Formula, Symmetry, Functional, Remark, Formation energy from the elements [eV per atom]
Sr3CaPt6Cu2, R3m, r2SCAN+SOC, doubtful: it includes the strain energy of another functional's geometry, -0.77